When collapsed tetragonal LaFe2As2 (I4/mmm) is calculated with AM05, the cell volume per atom is 17 Å3/atom. When TiWO5 (Pm) (-1.2% uniaxial strain along [001]) is calculated with DFT-PBEsol, the cell volume per atom is 12 Å3/atom. When ordered Ba0.5Ca0.5GeO3 (P4/mmm) is calculated with DFT-PBEsol, the cell volume per atom is 11 Å3/atom. When NbRe3 (Cmmm) is calculated with SevenNet-l3i5 (machine-learned potential), the cell volume per atom is 16 Å3/atom. When NbMoN2 (Pmm2) (-3.6% biaxial strain in the (001) plane) is calculated with optB88-vdW, the cell volume per atom is 10 Å3/atom. When ordered NiGe0.4Si0.6 (P4/mmm) is calculated with SevenNet-0 (machine-learned potential) (remark: doubtful: it relaxed to a cell whose proportions differ from the given one's by over 8%), the cell volume per atom is 12 Å3/atom. When Ni11Ge2Se4 (P4mm) (+2.4% biaxial strain in the (001) plane) is calculated with rev-vdW-DF2, the cell volume per atom is 14 Å3/atom. We ran DFT-PBEsol on RuCo3Si8 (R-3m) (at 2 GPa) and found that its cell volume per atom is 13 Å3/atom.